DFT results

[r2SCAN] tetragonal ScNi4P2 (P4_2/mnm), (201) face, spin-unpolarized: work function φ = 4.44 eV
[r2SCAN+U] GdYV2O8 (I-4m2) (remark: the magnetic order is undecided): maximum local magnetic moment = 6.87 μB, saturation magnetization = 0.50 T, E(lowest non-FM order) − E(FM) = 0.0 meV per magnetic atom
[r2SCAN] tetragonal CuHg2AlS4 (I-42m): r2SCAN-calculated ε_inf = 8.16
[strained cells' stresses (r2SCAN)] orthorhombic AgZnInTe3 (C222), temperature: 900, bands: hse06, carriers: electrons, doping: 19: longitudinal modulus CL as entered in AMSET = 67 GPa